Computed values

CuHg2AlTe4 [I-42m, tetragonal], temperature: 300 by r²SCAN → κ_L along the highest-κ direction at 300 K (r2SCAN, BTE) 1.77 W m⁻¹ K⁻¹, κ_L (avg., isotopically pure, 300 K, r2SCAN-BTE) 1.54 W m⁻¹ K⁻¹, four-phonon scattering rate of heat-carrying phonons normalized to their total rate at 300 K (Boltzmann equation, r2SCAN functional) 25.3 %, phonon MFP at 50% of cumulative κ_L at 300 K from the Boltzmann transport equation with r2SCAN 32.7 nm, r2SCAN-BTE κ_l ∥ a at 300 K 1.77 W m⁻¹ K⁻¹, r2SCAN lattice thermal conductivity κ_L in the b direction at 300 K from the phonon Boltzmann equation 1.77 W m⁻¹ K⁻¹
AlSi8S [P-3m1, trigonal], temperature: 300 by r2SCAN+rVV10 → κ_L along the highest-κ direction at 300 K (r2SCAN, BTE) 55.46 W m⁻¹ K⁻¹, κ_L (avg., isotopically pure, 300 K, r2SCAN-BTE) 40.36 W m⁻¹ K⁻¹, four-phonon scattering rate of heat-carrying phonons normalized to their total rate at 300 K (Boltzmann equation, r2SCAN functional) 6.2 %, phonon MFP at 50% of cumulative κ_L at 300 K from the Boltzmann transport equation with r2SCAN 94.5 nm, r2SCAN-BTE κ_l ∥ a at 300 K 55.46 W m⁻¹ K⁻¹, r2SCAN lattice thermal conductivity κ_L in the b direction at 300 K from the phonon Boltzmann equation 55.46 W m⁻¹ K⁻¹